Calculated properties

r2SCAN+SOC + Boltzmann transport with a constant mean free path gives W5Si3 (I4/mcm, no. 140) (r²SCAN geometry) (remark: not checked against measurements) a transverse orbital magnetoresistance Δρ/ρ at Bλ = 100 T nm (averaged over three axes) of 1.5 %, a transverse orbital magnetoresistance Δρ/ρ at Bλ = 1000 T nm (averaged over three axes) of 48 %, a longitudinal orbital MR (three-axis average, field × mean free path = 100 T nm) of 0.47 % and a longitudinal orbital MR (three-axis average, field × mean free path = 1000 T nm) of 10 %. r2SCAN+rVV10 predicts that La-doped wurtzite GaN with La on 16.7% of cation sites ((0001) epitaxial film, 0% biaxial strain, alloy modeled by one Ga40La8N48 SQS, polarization reversal of 48 formula units along the lowest path found without constraints) has a volume per cation site at the transition state of 26.12 Å3, a (c/a)_TS of 1.659 and a calculated energy band gap (at the transition state) of 1.8 eV. LAK on r2SCAN geometries gives an In atom (bonded to 5 O; 2.84 Å from the defect) at interstitial H (charge -1; as a hydroxyl; nearest metals In at 2.6 Å, In at 2.7 Å, In at 2.7 Å, In at 2.8 Å and In at 2.9 Å) in amorphous In2O3 (remark: such values missed their lab check, which had only other elements; a learned potential made the glass; it may ionize in a larger cell; metals trap two of the electrons, and in HSE06 such forms are almost never as stable as charge +1) a ¹¹⁵In quadrupole coupling C_Q (eQV_zz/h) of 164 MHz. r2SCAN predicts that wurtzite AlN with O on 6.25% of the anion sites and compensating vacancies on 2.08% of the cation sites ((0001) film at +3% biaxial strain, Al47N45O3 cell) (remark: the same calculation in r2SCAN+rVV10 missed its lab check) has an ε∞ (E ⊥ c) of 4.16 and an ε∞,∥ of 4.28. RPBE//rev-vdW-DF2 predicts that SiCl on Si-terminated Mo5Si3(110) (remark: the same calculation in rev-vdW-DF2 missed its lab check) has an E_f [SiH4(g)/HCl(g)/H2(g) reference] of -0.98 eV. transition-state theory on optB88-vdW//r2SCAN+rVV10 predicts that the reaction HfCp(NMe2)3 → Hf(C5H5)(NMe2)2* + NMe2* (HfCp(NMe2)3 = (cyclopentadienyl)tris(dimethylamido)hafnium) at a full inhibitor layer of butanethiol (bound by BuSH → C4H9S* + ½ H2; 5.7 per nm²) on bare Ru(0001) slab (cell footprint 1.57 nm², gas pressure set to 10 Pa) (remark: not checked against measurements; a surface atom is drawn up, over an unknown barrier; from a constrained structure, not a true saddle; the inhibitors move aside, over an unknown barrier; with estimated vibrations) has a base-10 logarithm of the unimolecular rate constant from the adsorbed state in s⁻¹ at 250 °C of -70.1. DD-PBE0 on HSE06 geometries gives an As dopant on a Si site neighboring a N dopant on an O site in alpha-quartz SiO2 (charge -1, spin 1/2, about C1 symmetry, nucleus: O with 1 Si at 1.60 Å and 1 As at 1.95 Å, 1.95 Å from the atom with the most spin) (remark: this charge is never the stable one; the sign means little, as η is near 1) a ¹⁷O nuclear quadrupole coupling e²Qq/h of -4.91 MHz. optB88-vdW//rev-vdW-DF2 predicts that CHC(CH)N* → CHCCH* + N* on the Si-terminated CoSi2(111) surface (remark: not checked against measurements; the surface itself rearranges) has a reaction energy for separately adsorbed reactants and products of 1.02 eV.